Simulation summary

α-cristobalite SiO2(101) with a single-silanol surface concentration of 4.9 × 10¹⁴ cm⁻², reaction O-AlMe2* + MeOH → O-AlMe(OMe)* + CH4 (co-reactant's ligand exchange; following O-H* + AlMe3 → O-AlMe2* + CH4; the grafted Al is bonded to one O and one OH of the surface), computational cell spanning 1.63 nm^2 by r2SCAN+rVV10 -> highest occupied level of the slab (after the step, with any gaseous product gone, relative to vacuum) -7.49 eV, lowest unoccupied level of the slab (after the step, with any gaseous product gone, relative to vacuum) -1.25 eV, change in the cell's outward dipole (after the step, with any gaseous product gone, from the surface before the step) 0.58 e Å
(0001) face of beta-Si3N4 carrying 6.0 NH2 and 6.0 NH groups per square nanometer, etch step (*N)2SiF2 + PF5(g) → (*N)SiF3 + *N(PF4) (PF5 breaking the Si-N back bond; once the site has reacted with 1 HF; the site also has a dative bond to *NH2), lateral cell size: 1.50 nm² by r2SCAN+rVV10 -> highest occupied level of the slab (before the step, relative to vacuum) -4.58 eV, lowest unoccupied level of the slab (before the step, relative to vacuum) -0.71 eV, highest occupied level of the slab (after the step, with any gaseous product gone, relative to vacuum) -5.13 eV, lowest unoccupied level of the slab (after the step, with any gaseous product gone, relative to vacuum) -0.90 eV
bare Ge(111), with adatoms and rest atoms (2×2), etch step XeF2(g) → 2 F (each on 1 Ge) + Xe (near the surface, with no covalent bond to it) (XeF2 breaking its Xe-F bond), lateral cell size: 1.66 nm² by r2SCAN+rVV10 (remark: its k-points omit Γ, so the gap may be too wide) -> highest occupied level of the slab (before the step, relative to vacuum) -4.79 eV, lowest unoccupied level of the slab (before the step, relative to vacuum) -4.20 eV
hydroxylated m-ZrO2(-111) surface with 4.5 nm⁻² of bridging OH, reaction O-Zr(OMe)3* + H2O → O-Zr(OH)(OMe)2* + MeOH (co-reactant's ligand exchange; following O-H* + Zr(OMe)4 → O-Zr(OMe)3* + MeOH; the grafted Zr is bonded to two O of the surface), computational cell spanning 1.33 nm^2 by r2SCAN+rVV10 -> highest occupied level of the slab (after the step, with any gaseous product gone, relative to vacuum) -6.12 eV, lowest unoccupied level of the slab (after the step, with any gaseous product gone, relative to vacuum) -1.68 eV, change in the cell's outward dipole (after the step, with any gaseous product gone, from the surface before the step) -0.01 e Å
fluorinated bixbyite Y2O3(111) surface with 3.1 bridging F/nm², etch step *YF2 + *O + HF(g) + HF(g) → *YF2-F + *O-H + HF(g) (HF splitting its H-F bond over YF2 and O, with a second HF as the proton's relay), lateral cell size: 1.94 nm² by r2SCAN+rVV10 -> highest occupied level of the slab (before the step, relative to vacuum) -6.08 eV, lowest unoccupied level of the slab (before the step, relative to vacuum) -1.84 eV, highest occupied level of the slab (after the step, with any gaseous product gone, relative to vacuum) -6.40 eV, lowest unoccupied level of the slab (after the step, with any gaseous product gone, relative to vacuum) -2.15 eV
H-covered Si(111), reaction Cl(g) + H* → HCl(g) (abstraction by a radical) at a surface Si atom, 1.15 nm² cell by r2SCAN+rVV10 (remark: its k-points omit Γ, so the gap may be too wide; other bonds change too) -> highest occupied level of the slab (after the step, with any gaseous product gone, relative to vacuum) -5.02 eV, lowest unoccupied level of the slab (after the step, with any gaseous product gone, relative to vacuum) -3.96 eV
unpassivated AlN(10-10) surface, etch step (*F)(*NH)AlF2 → the surface without it + AlF3(g) (AlF3 leaving; once the site has reacted with 3 HF), lateral cell size: 0.93 nm² by r2SCAN+rVV10 (remark: the initial surface has a lower form) -> highest occupied level of the slab (before the step, relative to vacuum) -6.57 eV, lowest unoccupied level of the slab (before the step, relative to vacuum) -3.60 eV
amorphous Al2O3 (bare surface), etch step *Al + *OH + HBr(g) → *Al-Br + H2O(g) (HBr turning OH into H2O; once the site has reacted with 1 HBr), at a site with one Al that starts bonded to O at 1.78, O at 1.78, O at 1.86, O at 1.89 and O at 1.90 Å, 1.11 nm² cell by r2SCAN+rVV10 (remark: one patch of a glass that a learned potential made) -> highest occupied level of the slab (before the step, relative to vacuum) -7.17 eV, lowest unoccupied level of the slab (before the step, relative to vacuum) -3.13 eV, change in the cell's outward dipole (at the transition state, from the surface before the step) -0.26 e Å